MoWSe3Te (space group P-3m1), Bi_Te, 1 in every 8 substituted by r²SCAN+rVV10 (remark: doubtful: the moment doesn't fit the electron count, so bands are partly filled on this k-mesh) => net spin moment of the cell 0.875 μB, largest spin moment on one atom 0.100 μB
In2TeSe (space group P-6m2), Zn_In (next to 1 In and 3 Te), 1 in every 16 substituted by sX-LDA (remark: doubtful) => net spin moment of the cell 0.500 μB, largest spin moment on one atom 0.069 μB
Mn2CaI6 (space group C2/m) by HISS => net spin moment of the cell 30 μB, largest spin moment on one atom 4.747 μB
TiBr2 (titanium(II) bromide) (space group C2/m), neutral Va_Br (site 2 of 2), simulation box of 36 atoms by r²SCAN+D3(BJ) => net spin moment of the cell 1 μB, largest spin moment on one atom 1.162 μB
ScYO2 (space group R-3m), vanadium dopant on a scandium site, 1 in every 7 substituted by r²SCAN+rVV10 (remark: doubtful: the moment doesn't fit the electron count, so bands are partly filled on this k-mesh) => net spin moment of the cell 1.892 μB, largest spin moment on one atom 1.488 μB
Ni3PtO6 (space group R3), Au_Ni (site 3 of 3), 1 in every 12 substituted by AK13 => net spin moment of the cell 0.997 μB, largest spin moment on one atom 1.605 μB
monoclinic zinc diarsenide, Co_Zn (site 1 of 2), 1 in every 8 substituted by LAK => net spin moment of the cell 3 μB, largest spin moment on one atom 2.274 μB
Mo3Ni2O8 (space group P63mc), In_Ni (6-fold site), 1 in every 4 substituted by PBEsol => net spin moment of the cell 5 μB, largest spin moment on one atom 1.450 μB
hexagonal LaBr3 (space group P63/m), S substituting for Br, 1 in 18 by r2SCAN => net spin moment of the cell 1 μB, largest spin moment on one atom 0.497 μB
SrAl4O7 (strontium dialuminate) (space group C2/c), Hg_Al (site 1 of 2), 1 in every 16 substituted by PBEsol+D3 => net spin moment of the cell 1 μB, largest spin moment on one atom 0.199 μB
La2Ru3Co (space group R-3m), Y substituting for La, 1 in 8 by r2SCAN (remark: doubtful) => net spin moment of the cell 3.448 μB
Rb5H3Cl2 (space group C2/m), neutral Va_H (6-fold site), simulation box of 30 atoms by LDA => net spin moment of the cell 1 μB, largest spin moment on one atom 0.195 μB
Fe3Ge (space group Fm-3m), Bi_Ge, 1 in every 8 substituted by PBEsol => net spin moment of the cell 41.2 μB, largest spin moment on one atom 2.606 μB
Al2Ga6NP7 (space group Pm), neutral Va_Ga (site 4 of 6), simulation box of 32 atoms by PBEsol (remark: doubtful) => net spin moment of the cell 1.05 μB
stannite-type copper zinc tin sulphide, Nb_Sn, 1 in every 4 substituted by LDA (remark: doubtful) => net spin moment of the cell 0.476 μB, largest spin moment on one atom 0.274 μB
Ga4TeS3 (space group P3m1), neutral Va_Ga (site 1 of 4), simulation box of 32 atoms by r²SCAN+D3(BJ)-ATM (remark: doubtful: the moment doesn't fit the electron count, so bands are partly filled on this k-mesh) => net spin moment of the cell 0.750 μB, largest spin moment on one atom 0.062 μB
Zr2VTe6, neutral Te vacancy (next to 1 V and 2 Zr) in a sheet, 27-atom cell by TM (remark: doubtful) => net spin moment of the cell 5.666 μB
MnBaS2O8 (space group P321), neutral Mn_i, simulation box of 36 atoms by PBEsol => net spin moment of the cell 18 μB, largest spin moment on one atom 4.048 μB
InGa5P3As3 (space group P3m1), Pb substituting for In, 1 in 4 by BEEF-vdW (remark: doubtful) => net spin moment of the cell 0.334 μB, largest spin moment on one atom 0.036 μB
K3YB2O6 (space group Pnnm), Cl substituting for O (site 2 of 2), 1 in 24 by r2SCAN (remark: doubtful) => net spin moment of the cell 0.250 μB, largest spin moment on one atom 0.007 μB
Nb2TiZnO8 (space group P2), neutral Ti_Nb (6-fold site), simulation box of 24 atoms by r2SCAN => net spin moment of the cell 1 μB, largest spin moment on one atom 0.446 μB
KNaGeO3 (space group Pna21), neutral Ge vacancy, 48-atom cell by r²SCAN+D3(BJ) => net spin moment of the cell 2 μB, largest spin moment on one atom 0.714 μB
LiSbF6 (lithium antimony hexafluoride) (space group R-3), Zn_Li, 1 in every 4 substituted by WC (remark: doubtful) => net spin moment of the cell 0.002 μB, largest spin moment on one atom 0.000 μB
Ti3SiO8 (space group Pm), vanadium dopant on a titanium site (site 3 of 3), 1 in every 6 substituted by WC => net spin moment of the cell 1 μB, largest spin moment on one atom 0.882 μB
BaHfS3 (barium hafnium sulfide) (space group R-3c), neutral Va_S, simulation box of 30 atoms by r2SCAN (remark: doubtful) => net spin moment of the cell 0.419 μB, largest spin moment on one atom 0.030 μB
HgIn2Se2Te2 (space group C2), Pb substituting for In (site 1 of 2), 1 in 10 by r²SCAN+rVV10 (remark: doubtful) => net spin moment of the cell 0.500 μB, largest spin moment on one atom 0.079 μB
ScLi3B2O6 (space group P21/c), As_O (site 3 of 3), 1 in every 24 substituted by MGGAC => net spin moment of the cell 0.995 μB, largest spin moment on one atom 0.393 μB
In3Se2S (space group P3m1), P_Se (site 1 of 4), 1 in every 12 substituted by M08-HX => net spin moment of the cell 1 μB, largest spin moment on one atom 0.300 μB
ZnO (zinc monoxide) (space group R3m), N_O (site 3 of 4), dopant: N, 25% by AM05 (remark: doubtful) => net spin moment of the cell 0.223 μB, largest spin moment on one atom 0.124 μB
SrY2O4 (strontium yttrate) (space group Cmcm), Na_Sr, dopant: Na, 16.7% by r²SCAN+D3(BJ) => net spin moment of the cell 1 μB, largest spin moment on one atom 0.107 μB
Al3LuC3 (space group P63/mmc), neutral Va_Al (3-fold site), simulation box of 56 atoms by r²SCAN+D3(BJ)-ATM (remark: doubtful: the moment doesn't fit the electron count, so bands are partly filled on this k-mesh) => net spin moment of the cell 2.044 μB, largest spin moment on one atom 0.400 μB
MnLiCs2O4 (space group Cmc21), N_O (site 2 of 3), 1 in every 16 substituted by PBEsol => net spin moment of the cell 7 μB, largest spin moment on one atom 1.438 μB